First-principles data

PET-OMat-S (machine-learned potential) predicts that Al6HfZn2Zr3 in R3m, no. 160 has a Hill-averaged shear modulus G_H of 90.46 GPa, a Hill-averaged Young's modulus of 214.1 GPa, an elastic constant C11 of 234.7 GPa, an elastic constant C12 of 50.23 GPa, an elastic constant C13 of 51.52 GPa and an elastic constant C33 of 238.7 GPa. r2SCAN gives Mg5Zn in Pmma a cell length a of 9.606 Å, a b-axis length of 3.237 Å, a lattice parameter c of 8.118 Å, a mass density of 2.459 g/cc and an average distance from each atom to its closest neighbor of 2.865 Å. HSE06+D3 gives FGaS in P3m1, no. 156 (external pressure of 1 GPa) (remark: doubtful: two programs disagree under rVV10) a shortest Ga–X distance (X in the first shell) of 1.760 Å and a maximum first-shell Ga–neighbour separation r_max of 1.760 Å. M08-SO predicts that AgO3Ta in C2/m, no. 12 (external pressure of 3 GPa) has a calculated lowest direct band-gap energy E_dir of 6.507 eV. CHGNet 0.3.0 (machine-learned potential) predicts that F6MoPb in R-3, no. 148 has a K_0 of 12 GPa. LDA predicts that LaCoSn4 in Cmcm (on the lattice of LaCoIn4) has an electronic DOS in a window of about ±0.4 eV centered on the Fermi energy of 0.593 states/eV per atom. PET-OMAD-S (machine-learned potential) gives C2N4Ti3Zr3 in Pmm2, no. 25 (+2.4% strain applied along the [010] axis) a volume of 11.0 A^3/atom. rev-vdW-DF2 gives Ca2I6Pb in P-31m, no. 162 a Hill-averaged shear modulus G_H of 7.26 GPa, a Hill-averaged Young's modulus of 18.49 GPa, an elastic constant C11 of 29.78 GPa, an elastic constant C12 of 8.54 GPa and an elastic constant C13 of 7.75 GPa. optPBE-vdW gives AlCa4GaIr2Rh2 in C2, no. 5 an electronic DOS in a window of about ±0.2 eV centered on the Fermi energy of 0.411 states/eV per atom. HSE06 gives Mg2O4Ti in Imma, no. 74 (external pressure of 12 GPa) a calculated bandgap of 5.23 eV. PET-OMat-S+D3(BJ) (machine-learned potential) gives AlAsIn3N3 in Pm, no. 6 ((100) biaxial strain, ε_∥ = +2.4%, ε_⊥ = 0) an E_strained − E_unstrained of 14.20 meV atom⁻¹ and a mean biaxial stress (tension positive) of 5.338 GPa. r2SCAN+D3(BJ) predicts that Br2I6NbTa in C2, no. 5 (-1.5% strain applied along the [010] axis) (remark: doubtful) has a hole conductivity effective mass (directional harmonic mean) of 0.687 m₀. LAK gives Fe6SiSn in R-3m, no. 166 (remark: doubtful) a formation energy per atom of 0.11 eV per atom. SevenNet-l3i5 (machine-learned potential) predicts that ZrRhGa in P-62m has a volume of 17.2 A^3/atom. r2SCAN+D3(BJ) predicts that SnPtS4 in P-3m1 has a formation energy per atom of -0.54 eV per atom. r2SCAN predicts that WO3 in P-421m has a cell length a of 7.593 Å, a lattice parameter c of 3.891 Å, a mass density of 6.865 g/cc, an average distance from each atom to its closest neighbor of 1.798 Å, a shortest W–X distance (X in the first shell) of 1.776 Å and a maximum first-shell W–neighbour separation r_max of 2.124 Å. When WO3 (P21/c) is measured, the density is 7.16 g/cm³. GFN1-xTB (tight binding) predicts that NbPt4S6Se4 in P3m1 has an electronic DOS in a window of about ±0.4 eV centered on the Fermi energy of 0.442 states/eV per atom. BEEF-vdW gives MoSc2W in P4mm, no. 99 a formation energy per atom of 0.05 eV per atom. LAK predicts that Sc2Zn in I4/mmm, no. 139 has an electronic DOS in a window of about ±0.2 eV centered on the Fermi energy of 1.149 states/eV per atom and a Fermi-surface average of v_F of 2.110 10⁵ m/s. HSE06 gives BiPSiZn in Cc, no. 9 a volume of 24.0 A^3/atom. r2SCAN gives CSi13 in I-4m2, no. 119 a formation energy per atom of 0.13 eV per atom. SevenNet-l3i5 (machine-learned potential) gives CNVZr in R3m, no. 160 (+0.5% strain applied along the [0001] axis) an E_strained − E_unstrained of 0.303 meV atom⁻¹ and a σ (uniaxial, tension positive) of 1.833 GPa. PBEsol gives Ag3Ga2LaO6 in C2/m, no. 12 (+1% strain applied along the [100] axis) (remark: doubtful) a hole conductivity effective mass (directional harmonic mean) of 1.480 m₀. PET-OMat-S (machine-learned potential) gives Ta4MoSi3C8 in P3m1 an elastic constant C44 of 30.38 GPa, a polycrystalline Poisson's ratio ν (Hill average) of 0.355, a longitudinal sound velocity v_l (polycrystalline) of 5.794 km/s, a v_t (polycrystal) of 2.747 km/s and a θ_D from elastic constants of 394.4 K.